Calculated properties

At the PBEsol level, a Pt-for-Ir substitution in SrIr2O6 (P-31m, trigonal) (site fraction 1/6) (remark: doubtful: two programs disagree under PBEsol) shows a total magnetic moment per cell of 4.301 Bohr magnetons.
According to TM, a (10-11) film of Pt2PdIn4 (about 7 Å thick (on the ordered crystal's own axes)) (remark: doubtful) has a DOS within ~0.2 eV of EF of 0.452 states/eV per atom.
At the PBEsol level, Hf3TiMn3Ir (Pmmm) shows a total magnetic moment per atom of 0.15 μB per atom.
At the EAM (force field) level, TiW8 (I4/mmm, tetragonal) shows a G_VRH of 141.4 GPa, a Young's modulus (Voigt–Reuss–Hill average) of 362.1 GPa, a second-order elastic constant C11 of 439.8 GPa, a second-order elastic constant C12 of 191.7 GPa, a second-order elastic constant C13 of 186.9 GPa and a second-order elastic constant C33 of 461.4 GPa.
According to HSE06, Ca2Ni3O8 (C2/m, monoclinic) has a separation of the closest pair of atoms of 1.826 angstrom.
According to rVV10, a neutral Hf vacancy (site 3 of 4) in Hf4Se7Te (P3m1) (36-atom cell, from the pure elements) has an E_form of 6.72 eV.
At the MS0 level, the W4B3 (010) surface (C2/m, monoclinic) (7.7 Å thick) (remark: doubtful: it includes the strain energy of another functional's geometry) shows a surface energy γ of 3.67 J m⁻².
According to r2SCAN+rVV10, a neutral vacant Pt site (site 1 of 5) in Pt5Cu3 (P1, triclinic) (supercell size: 24 atoms, chemical potential limit: Cu-rich) has an E_form of 1.38 eV.
According to HSE06, the Tl5BiTe4 (110) surface (C2/m, monoclinic) (8.8 Å thick) has an IP of 4.78 eV.
According to MS1, the MgSnN2 (110) surface (I-42d, tetragonal) (5.1 Å thick) has a CBM depth below vacuum of 4.09 eV.
According to r2SCAN+SOC, the La3In2Ga (10-10) surface (P-3m1, trigonal) (18.8 Å thick) has a WF of 3.01 eV.
According to PBEsol, the pyroxene SrCoGe2O6 (001) surface (7.9 Å thick) (remark: doubtful: the result may have an error that comes from the set-up or the analysis) has a highest spin moment of any atom of 2.508 Bohr magnetons.
At the GAM level, Sr2Pt2In (C2/c) shows a DOS within ~0.2 eV of EF of 0.404 states/eV per atom.
At the r2SCAN+SOC level, LaAu2Ge2 (I4/mmm, tetragonal) shows a DOS within ~0.4 eV of EF of 0.280 states/eV per atom.
At the r2SCAN level, the NaNiO2 (010) surface (Pmmn, orthorhombic) (11.3 Å thick) shows a mean nearest-neighbor separation of 1.987 angstrom, a film thickness t from the outermost nuclear positions of 9.308 angstrom and a separation of the closest pair of atoms of 1.850 angstrom.
According to LDA, an As-for-S substitution (next to 2 Mo and 1 W) in a sheet of WMoS2Se2 (site fraction 1/12) (remark: doubtful: it includes the strain energy of another functional's geometry) has a substitution energy E_sub of 2.43 eV.
According to r2SCAN, the Cd3Hg2S3Se2 (100) surface (C2, monoclinic) (18.8 Å thick) has a surface energy γ of 0.54 J m⁻².
At the r2SCAN level, Cl substituting for O in BaRu2O6 (P-31m) (5.56% Cl) shows a cell parameter a of 5.337 angstrom, a length of lattice vector c of 5.551 angstrom, an average distance from the dopant site to its 2 nearest neighbors of 2.468 angstrom and a per-atom volume change ΔV/V0 of 2.914 %.
At the r2SCAN+D3(BJ) level, Ga2AlInSe2S2 (Cm) shows an average electron effective mass of 0.18 mₑ.
According to r2SCAN, HfTi2Si3 (C2, monoclinic) has a polycrystalline transverse sound velocity of 3.926 km/s and a θD from the mean sound velocity of 519.3 K.
At the BEEF-vdW level, a neutral vacant Hf site (14-fold site) in Hf4O (R-3, rhombohedral) (30-atom host supercell) (remark: doubtful: the moment doesn't fit the electron count, so bands are partly filled on this k-mesh) shows a total magnetic moment per cell of 0.592 Bohr magnetons and a highest spin moment of any atom of 0.098 Bohr magnetons.
At the r2SCAN+D3(BJ) level, the Sc6Ag5Sn (001) surface (Immm, orthorhombic) (21.7 Å thick) shows a calculated VBM–CBM gap of 0.00 eV.
At the LDA level, the (110) surface of Ti4VPd3 (P4/mmm) (4.1 Å film) shows a total magnetic moment per atom of 0.19 μB per atom.
At the PBEsol level, the NbMo2 (10-10) surface (P-3m1, trigonal) (15.5 Å thick) shows a WF of 3.98 eV.
According to optPBE-vdW, the Mn6CN2 (11-20) surface (P-31m, trigonal) (9.4 Å thick) has a DOS within ~0.2 eV of EF of 0.932 states/eV per atom, a spin polarization near the Fermi level of 2.04 % and a highest spin moment of any atom of 2.988 Bohr magnetons.
According to WC, a (110)-oriented film of Ti4FeNi (ca. 8 Å thick) has a calculated VBM–CBM gap of 0.00 eV.
At the HSE06 level, a (010) slab of avogadrite (KBF4) (Pnma, orthorhombic) (8.2 Å thick) shows an IP of 10.39 eV.
At the r2SCAN level, a neutral vacant C site (next to 6 Nb) in TiNbCSn (P-3m1, trigonal) (32-atom host supercell) shows a mean outward displacement of first-shell atoms from the defect site of -0.021 angstrom and a maximum host-atom displacement Δr_max of 0.034 angstrom.
According to r2SCAN, a Zn-for-Cu substitution in TiIr2Cu (P4/mmm, tetragonal) (site fraction 1/8) has a cell parameter a of 3.933 angstrom, a length of lattice vector c of 3.554 angstrom, an average distance from the dopant site to its 12 nearest neighbors of 2.709 angstrom and a per-atom volume change ΔV/V0 of 0.361 %.
At the HSE06 level, Na2PdZnO4 (P2/m) shows a calculated VBM–CBM gap of 1.76 eV.
According to PET-OMat-S (machine-learned potential), a neutral N vacancy in Sc9Al3N2 (P-3m1) (28-atom cell, from the pure elements) has an E_form of 4.58 eV.
At the HSE06 level, the Nb2TiVO8 (100) surface (Cmmm, orthorhombic) (9.9 Å thick) shows a total magnetic moment per atom of 0.25 μB per atom.